crystal, symmetry, system, method, remark, result
CaFI, P4/nmm, -, r2SCAN, -, volume 24.9 Å³ per atom
Cs4CdHgBr2, Amm2, -, PBEsol, -, longitudinal speed of sound in a polycrystal 1.772 km/s; transverse speed of sound in a polycrystal 0.957 km/s; elastic Debye temperature 86.79 K
In2Al3GaAs4P2, Cm, at 2 GPa, N12, -, volume 22.6 Å³ per atom
SrHfF6, Fm-3m, -, r2SCAN, -, static dielectric constant 4.9
Hf6NiAl2, P-62m, -, HSE12s, -, volume 19.7 Å³ per atom
Y2AuPd, Fm-3m, -, optB88-vdW, doubtful: it includes the strain energy of another functional's geometry, formation energy -0.95 eV per atom
TiAs, P-6m2, "-3% biaxial strain in the (0001) plane, other dimensions held", r2SCAN, -, lowest optical phonon at the zone centre (negative if imaginary) 274.4 cm⁻¹
CaZnO2, P4/mmm, -, HSE06, -, formation energy -2.02 eV per atom